DFT results

unsupported (101) nanosheet comprising 12 cationic layers of orthorhombic Pca21-ZrO<sub>2</sub>, polarization along c, 1 F⁻ adsorbed on the positive surface and 1 O replaced by F on the negative surface per 37 Å² cell | one-shot HSE06 on r2SCAN+rVV10 orbitals and geometries (remark: not checked against measurements; rough, as the bare film leaves this phase) | E(modified film + released H<sub>2</sub>O) − E(bare film + consumed HF), per pair of charges added to the faces: -2.908 eV
unsupported (011) nanosheet comprising 8 cationic layers of orthorhombic Pca21-Hf<sub>0.5</sub>Zr<sub>0.5</sub>O<sub>2</sub>, Ps ∥ c, alternate-plane Hf/Zr order, 1 × (3 O substituted by 2 N) per face per 37 Å² cell | r2SCAN on r2SCAN+rVV10 geometries (remark: not checked against measurements; includes the effect of the field from its faces' net charge; the bare film is only metastable) | total energy change from the clean film per replacement of 3 O by 2 N, with NH<sub>3</sub> uptake and H<sub>2</sub>O release (exothermic if negative): 4.126 eV
unsupported (101) nanosheet comprising 12 cationic layers of orthorhombic Pca21-HfO<sub>2</sub>, polar axis: c, cell area: 36 Å², adsorbed H<sub>2</sub>O: 3 per face, H⁺ moved from positive to negative face: 1 | LDA on r2SCAN+rVV10 geometries (remark: not checked against measurements; the bare film is only metastable) | ΔE<sub>ads</sub> per cell for H<sub>2</sub>O on the clean film (negative for exothermic adsorption): -12.745 eV